Computed values

Task: estimate the harmonic transition-state theory on r2SCAN+rVV10//rev-vdW-DF2 result for CHNH2(ads) → NH2(ads) + CH(ads) on Ru(10-15) (remark: the same calculation in rev-vdW-DF2 missed its lab check on barriers).
Answer: lg(k_fwd/s⁻¹) at 200 °C 3.8, lg(k_fwd/s⁻¹) at 300 °C 5.5, lg(k_fwd/s⁻¹) at 400 °C 6.8 and log₁₀(k_−1/s⁻¹), reverse step, per site with θ = 1 for each reacting adsorbate, T = 300 °C -7.1

Task: estimate the harmonic transition-state theory on r2SCAN+rVV10//rev-vdW-DF2 result for the reaction Ti(N(CH3)2)2Cl2* → Ti(N(CH3)2)Cl2* + N(CH3)2* on Si-terminated C54-TiSi2(111) (remark: the same calculation in rev-vdW-DF2 missed its lab check on barriers).
Answer: lg(k_fwd/s⁻¹) at 200 °C 10.1, lg(k_fwd/s⁻¹) at 300 °C 10.7, lg(k_fwd/s⁻¹) at 400 °C 11.1, log₁₀(k_−1/s⁻¹), reverse step, per site with θ = 1 for each reacting adsorbate, T = 300 °C 9.2 and log10 of the reactive sticking coefficient at 300 °C 0.0

Q: What does harmonic transition-state theory on RPBE//rev-vdW-DF2 give for SiHF3(a) → SiHF2(a) + F(a) on CoSi(100)-Co/Si?
A: The lg(k_fwd/s⁻¹) at 200 °C is 4.3, the lg(k_fwd/s⁻¹) at 300 °C is 5.7, the lg(k_fwd/s⁻¹) at 400 °C is 6.7, the log₁₀(k_−1/s⁻¹), reverse step, per site with θ = 1 for each reacting adsorbate, T = 300 °C is 9.4 and the log10 of the reactive sticking coefficient at 300 °C is -5.5.

Q: What does harmonic transition-state theory on optB88-vdW//rev-vdW-DF2 give for the reaction CH3C* → CH3* + C* on Mo(111) (remark: the same calculation in rev-vdW-DF2 missed its lab check on barriers)?
A: The lg(k_fwd/s⁻¹) at 200 °C is 2.8, the lg(k_fwd/s⁻¹) at 300 °C is 4.7, the lg(k_fwd/s⁻¹) at 400 °C is 6.0 and the log₁₀(k_−1/s⁻¹), reverse step, per site with θ = 1 for each reacting adsorbate, T = 300 °C is 4.2.

Q: What does harmonic transition-state theory on rev-vdW-DF2 give for the reaction RhCl(PF3)* → RhCl* + PF3* on Rh(111) (remark: this method missed its lab check on barriers)?
A: The lg(k_fwd/s⁻¹) at 200 °C is 8.0, the lg(k_fwd/s⁻¹) at 300 °C is 8.9, the lg(k_fwd/s⁻¹) at 400 °C is 9.5 and the log₁₀(k_−1/s⁻¹), reverse step, per site with θ = 1 for each reacting adsorbate, T = 300 °C is 10.5.

Task: estimate the harmonic transition-state theory on optB88-vdW//rev-vdW-DF2 result for the reaction AlHCl* → AlH* + Cl* on Ir(111) (remark: the same calculation in rev-vdW-DF2 missed its lab check on barriers; a bond is so stretched that an adsorbate may be little more than its pieces; the barrier may be far too high, as the path may not begin at the reactant's lowest pose).
Answer: lg(k_fwd/s⁻¹) at 200 °C -1.6, lg(k_fwd/s⁻¹) at 300 °C 0.9 and lg(k_fwd/s⁻¹) at 400 °C 2.7

Q: What does harmonic transition-state theory on RPBE//rev-vdW-DF2 give for the reaction Ru(cyclo[CCHCHCHCH])(Cp)* → Ru(Cp)* + cyclo[CCHCHCHCH]* on Al-terminated RuAl(100)?
A: The lg(k_fwd/s⁻¹) at 200 °C is 7.0, the lg(k_fwd/s⁻¹) at 300 °C is 8.1, the lg(k_fwd/s⁻¹) at 400 °C is 8.8 and the log₁₀(k_−1/s⁻¹), reverse step, per site with θ = 1 for each reacting adsorbate, T = 300 °C is 5.4.

Task: estimate the harmonic transition-state theory on rev-vdW-DF2 result for the reaction Ta(NH3)* → Ta(NH2)* + H* on N-terminated ε-TaN(10-11) (remark: this method missed its lab check on barriers; the barrier may be too low, as DFT didn't follow the whole path).
Answer: lg(k_fwd/s⁻¹) at 200 °C 10.3, lg(k_fwd/s⁻¹) at 300 °C 10.7, lg(k_fwd/s⁻¹) at 400 °C 11.0 and log₁₀(k_−1/s⁻¹), reverse step, per site with θ = 1 for each reacting adsorbate, T = 300 °C -1.4

Task: estimate the harmonic transition-state theory on optB88-vdW//rev-vdW-DF2 result for the reaction TiI2* + H* → TiI* + HI* on Al-terminated γ-TiAl(110) (remark: the same calculation in rev-vdW-DF2 missed its lab check on barriers; only an estimate, as no saddle converged).
Answer: log₁₀(k1/s⁻¹), forward step, per site with θ = 1 for each adsorbed reactant, T = 200 °C -11.0, log₁₀(k1/s⁻¹), forward step, per site with θ = 1 for each adsorbed reactant, T = 300 °C -6.5, log₁₀(k1/s⁻¹), forward step, per site with θ = 1 for each adsorbed reactant, T = 400 °C -3.4 and log₁₀(k_−1/s⁻¹), reverse step, per site with θ = 1 for each reacting adsorbate, T = 300 °C 13.1

Q: What does harmonic transition-state theory on rev-vdW-DF2 give for the elementary step Ti(CH3CH(CH2)CH3)(CH3)Cl2* → Ti(CH3C(CH2)CH3)(CH3)Cl2* + H* over Al3Ti(110) with Al termination (remark: this method missed its lab check on barriers; further bonds break past the saddle)?
A: The lg(k_fwd/s⁻¹) at 200 °C is 4.3, the lg(k_fwd/s⁻¹) at 300 °C is 5.8, the lg(k_fwd/s⁻¹) at 400 °C is 6.9 and the log₁₀(k_−1/s⁻¹), reverse step, per site with θ = 1 for each reacting adsorbate, T = 300 °C is 8.9.

Task: estimate the harmonic transition-state theory on optB88-vdW//rev-vdW-DF2 result for the reaction PH3* → PH2* + H* on Si-terminated NiSi2(111) (remark: the same calculation in rev-vdW-DF2 missed its lab check on barriers).
Answer: lg(k_fwd/s⁻¹) at 200 °C 9.6, lg(k_fwd/s⁻¹) at 300 °C 10.1, lg(k_fwd/s⁻¹) at 400 °C 10.4, log₁₀(k_−1/s⁻¹), reverse step, per site with θ = 1 for each reacting adsorbate, T = 300 °C 3.7 and log10 of the reactive sticking coefficient at 300 °C -2.5

Q: What does harmonic transition-state theory on optB88-vdW//rev-vdW-DF2 give for CH3C(CH2)NH2* → CH2C(CH2)NH2* + H* on the Mo/N-terminated β-Mo2N(001) surface (remark: the same calculation in rev-vdW-DF2 missed its lab check on barriers)?
A: The lg(k_fwd/s⁻¹) at 200 °C is 8.5, the lg(k_fwd/s⁻¹) at 300 °C is 9.2, the lg(k_fwd/s⁻¹) at 400 °C is 9.8 and the log10 of the reactive sticking coefficient at 300 °C is 0.0.

Task: estimate the harmonic transition-state theory on rev-vdW-DF2 result for the reaction Sc(cyclo[CCHCHCHCH])(Me-amd)(Cp)* → Sc(Me-amd)(Cp)* + cyclo[CCHCHCHCH]* on Al/Sc-terminated Al3Sc(111) (Me-amd: N,N'-dimethylacetamidinate) (remark: this method missed its lab check on barriers).
Answer: lg(k_fwd/s⁻¹) at 200 °C 6.8, lg(k_fwd/s⁻¹) at 300 °C 7.8, lg(k_fwd/s⁻¹) at 400 °C 8.4 and log₁₀(k_−1/s⁻¹), reverse step, per site with θ = 1 for each reacting adsorbate, T = 300 °C 7.8

Task: estimate the harmonic transition-state theory on RPBE//rev-vdW-DF2 result for the reaction Ti(CH3CH(CH3)OH)N* → TiN* + CH3CH(CH3)OH* on N/Ti-terminated TiN(100).
Answer: lg(k_fwd/s⁻¹) at 200 °C 5.8, lg(k_fwd/s⁻¹) at 300 °C 6.9, lg(k_fwd/s⁻¹) at 400 °C 7.7 and log₁₀(k_−1/s⁻¹), reverse step, per site with θ = 1 for each reacting adsorbate, T = 300 °C 11.6

Q: What does harmonic transition-state theory on r2SCAN+rVV10//rev-vdW-DF2 give for the splitting of adsorbed SiH2I into adsorbed SiH2 and one iodine adatom on the silicon-terminated (10-11) plane of hexagonal MoSi2 (remark: the same calculation in rev-vdW-DF2 missed its lab check on barriers; the surface itself rearranges)?
A: The lg(k_fwd/s⁻¹) at 200 °C is 10.5, the lg(k_fwd/s⁻¹) at 300 °C is 10.8, the lg(k_fwd/s⁻¹) at 400 °C is 11.1 and the log₁₀(k_−1/s⁻¹), reverse step, per site with θ = 1 for each reacting adsorbate, T = 300 °C is 5.2.

Q: What does harmonic transition-state theory on rev-vdW-DF2 give for Al(CH3)Br* → Al(CH3)* + Br* on W(110) (remark: this method missed its lab check on barriers; a bond is so stretched that an adsorbate may be little more than its pieces)?
A: The lg(k_fwd/s⁻¹) at 200 °C is 12.3, the lg(k_fwd/s⁻¹) at 300 °C is 12.4 and the lg(k_fwd/s⁻¹) at 400 °C is 12.4.

Task: estimate the harmonic transition-state theory on RPBE//rev-vdW-DF2 result for the surface reaction SiN(ads) → N(ads) + Si(ads) on Al/Co-terminated CoAl(110).
Answer: lg(k_fwd/s⁻¹) at 200 °C 4.6, lg(k_fwd/s⁻¹) at 300 °C 6.0, lg(k_fwd/s⁻¹) at 400 °C 7.0 and log₁₀(k_−1/s⁻¹), reverse step, per site with θ = 1 for each reacting adsorbate, T = 300 °C 5.9

Task: estimate the harmonic transition-state theory on RPBE//rev-vdW-DF2 result for the reaction SiHI2* → SiHI* + I* on Si-terminated tetragonal WSi2(112) (remark: the path may rise further; only an estimate, as no saddle converged).
Answer: lg(k_fwd/s⁻¹) at 200 °C 5.6, lg(k_fwd/s⁻¹) at 300 °C 6.7, lg(k_fwd/s⁻¹) at 400 °C 7.5 and log₁₀(k_−1/s⁻¹), reverse step, per site with θ = 1 for each reacting adsorbate, T = 300 °C 2.5

Q: What does harmonic transition-state theory on r2SCAN+rVV10//rev-vdW-DF2 give for loss of one Br atom from adsorbed SiH2Br2 to the surface, forming SiH2Br* and Br*, on Si-terminated Mo3Si(110) (remark: the same calculation in rev-vdW-DF2 missed its lab check on barriers; it probably has a faster way to split)?
A: The lg(k_fwd/s⁻¹) at 200 °C is 10.3, the lg(k_fwd/s⁻¹) at 300 °C is 10.7, the lg(k_fwd/s⁻¹) at 400 °C is 10.9, the log₁₀(k_−1/s⁻¹), reverse step, per site with θ = 1 for each reacting adsorbate, T = 300 °C is 10.4 and the log10 of the reactive sticking coefficient at 300 °C is 0.0.

Task: estimate the harmonic transition-state theory on optB88-vdW//rev-vdW-DF2 result for the Al(CH3)3* + CuCl* → Al(CH3)3Cl* + Cu* step on the (001) surface of θ-CuAl2 with Al termination (remark: the same calculation in rev-vdW-DF2 missed its lab check on barriers).
Answer: log₁₀(k1/s⁻¹), forward step, per site with θ = 1 for each adsorbed reactant, T = 200 °C 7.7, log₁₀(k1/s⁻¹), forward step, per site with θ = 1 for each adsorbed reactant, T = 300 °C 8.5 and log₁₀(k1/s⁻¹), forward step, per site with θ = 1 for each adsorbed reactant, T = 400 °C 9.0

Q: What does harmonic transition-state theory on r2SCAN+rVV10//rev-vdW-DF2 give for the reaction CHCHCHCHCHO* + O* → CHCHCCHCHO* + OH* on Cu(111) (remark: the same calculation in rev-vdW-DF2 missed its lab check on barriers)?
A: The log₁₀(k1/s⁻¹), forward step, per site with θ = 1 for each adsorbed reactant, T = 200 °C is 4.9, the log₁₀(k1/s⁻¹), forward step, per site with θ = 1 for each adsorbed reactant, T = 300 °C is 6.3, the log₁₀(k1/s⁻¹), forward step, per site with θ = 1 for each adsorbed reactant, T = 400 °C is 7.4 and the log₁₀(k_−1/s⁻¹), reverse step, per site with θ = 1 for each reacting adsorbate, T = 300 °C is 4.4.

Task: estimate the harmonic transition-state theory on RPBE//rev-vdW-DF2 result for the elementary step Si2H6* → 2SiH3* on silicon-terminated PtSi(011) (indexed with b < a < c) (remark: the reactant is unbound in this method, so this means little).
Answer: lg(k_fwd/s⁻¹) at 200 °C 4.5, lg(k_fwd/s⁻¹) at 300 °C 5.8 and lg(k_fwd/s⁻¹) at 400 °C 6.7

Task: estimate the harmonic transition-state theory on optB88-vdW//rev-vdW-DF2 result for the reaction AlH2(acac)* → AlH(acac)* + H* on Al/Ir-terminated IrAl(110) (acac: acetylacetonate) (remark: the same calculation in rev-vdW-DF2 missed its lab check on barriers; a bond is so stretched that an adsorbate may be little more than its pieces).
Answer: lg(k_fwd/s⁻¹) at 200 °C 11.5, lg(k_fwd/s⁻¹) at 300 °C 11.8, lg(k_fwd/s⁻¹) at 400 °C 12.0 and log₁₀(k_−1/s⁻¹), reverse step, per site with θ = 1 for each reacting adsorbate, T = 300 °C 9.7